Calculations on a free-standing (-111) film of 6 cation layers cut from monoclinic (P21/c) ZrO2 (bare, doped with 2 Sc for Zr and 1 O vacancy per 44 Å² cell, dopants in the outermost cation layer) with r2SCAN+rVV10 (remark: not checked against measurements) yield a scandium dissolution energy (bixbyite Sc2O3 in, monoclinic ZrO2 out) of 0.138 eV per Sc and a doping-induced change in the vacuum level difference (dopant-side surface minus opposite surface) of -0.73 eV.
With r2SCAN+rVV10, we obtain for a free-standing 6-cation-layer (0001) slab of hexagonal P-3m1 La2O3 (indexing cell 3.9 × 3.9 × 6.1 Å, 2×2 surface supercell, bare faces, 1 Sc-for-La substitution per 53 Å² cell, centrally placed dopants) (remark: not checked against measurements) a solution energy (taking up bixbyite Sc2O3 and giving off hexagonal La2O3) of 1.035 eV per Sc and a doping-induced change in vacuum-level offset (absolute value) of 0.46 eV.